MnFeSn in Pnma, (001) biaxial strain, ε<sub>∥</sub> = -3.6%, ε<sub>⊥</sub> = 0 / GGA-PBEsol (remark: doubtful) / strain energy 40.53 meV/atom
Zr<sub>3</sub>GeP in Cmcm / PET-OMAD-S (machine-learned potential) / lowest optical phonon frequency at Γ (imaginary shown as negative) 81.42 cm^-1
ZrGa12 in Fm-3m / r2SCAN meta-GGA / enthalpy of formation 0.3 eV atom⁻¹
C<sub>14</sub>H<sub>12</sub>N<sub>2</sub>O<sub>4</sub> in P-1 / HSE06+D3 (remark: doubtful: the cell may not be fully relaxed) / CBM effective mass 2.58 mₑ
YLuO3 in Pnma / GGA-PBEsol / theoretical band gap E<sub>g</sub> 4.2 eV
Nb3Zr3VBi2 in P-62m / PET-OMat-S (machine-learned potential) / lowest optical phonon frequency at Γ (imaginary shown as negative) 67.30 cm^-1
InGa<sub>3</sub>PSb<sub>3</sub> in Pmm2 / SCAN / theoretical band gap E<sub>g</sub> 0.0 eV
OsInO<sub>4</sub> in P2<sub>1</sub>/c / GGA-PBEsol / magnetization M 0.1 μB per atom
V<sub>2</sub>Mn<sub>4</sub>GeSi in I4mm / r2SCAN meta-GGA (remark: doubtful) / magnetization M 0.2 μB per atom
Mn3Ge in Pm-3m / PBEsol+DMFT / largest screened d-shell local moment in the paramagnetic phase 1.921 Bohr magnetons / largest instantaneous d-shell moment m<sub>inst</sub> 2.611 Bohr magnetons
Fe5Pt2PdNi2 in P4/mmm, -2.4% biaxial strain in the (100) plane / GGA-PBEsol / unit cell dimension c 17.57 Å / crystal density 12.37 g/cm3 / average nearest-neighbor distance 2.492 Å / shortest Fe nearest-neighbour distance 2.444 Å / maximum first-shell Fe–neighbour separation r<sub>max</sub> 2.668 Å / strain perpendicular to the (100) plane 1.774 %
MgBeZn<sub>2</sub>Te<sub>4</sub> in P3m1 / AM05 / theoretical band gap E<sub>g</sub> 1.7 eV